| compound | space group | theory | result |
|---|---|---|---|
| monoclinic MgMnGa4Se8 | C2 | r²SCAN+rVV10 | dE_g/dP 74.4 meV/GPa; calculated hydrostatic deformation potential of the gap (dE_g/dlnV) -3.05 eV; calculated derivative of the smallest direct gap with respect to ln V -3.06 eV; d ln μ/d ln V of the magnetic moment μ 0.05; bulk modulus 40.9 GPa |
| trigonal Mg2ZnF6 | P-3m1 | r2SCAN | dE_g/dP 40.0 meV/GPa; calculated hydrostatic deformation potential of the gap (dE_g/dlnV) -2.93 eV; calculated derivative of the smallest direct gap with respect to ln V -2.98 eV; bulk modulus 73.4 GPa |